Ru at the Σ5 symmetric tilt grain boundary on the (210) plane with [001] tilt axis in fcc Ir, Ir-site substitution at the site of greatest compression, GB area per solute 0.83 nm² by r2SCAN (remark: this method missed its lab check) → E_seg relative to a substitutional site in bulk Ir (negative if bound) 0.01 eV